With GGA-PBEsol, we obtain for S substituting for Co at the coincidence interface of Si-terminated CoSi2(111) with Ru(0001) (one solute atom per 0.86 nm², matched at 7:13 surface cells, rotated by 5.2°, Ru strained by 2% and 2%) (remark: not checked against measurements; an idealized interface, with no sites tried inside the Ru) an energy change on moving the solute from a substitutional site in bulk CoSi2 to the most stable segregation site of -0.25 eV.